DFT results

Within DFT (r2SCAN), intermetallic Co2Cu2Ag3Al (P4mm, no. 99) (remark: doubtful: the cell and its end members may not have kept one structure) is found to have an E_mix (ref. Co2Cu5Al and Co2Ag5Al, both Pmm2) of 61.33 meV atom⁻¹.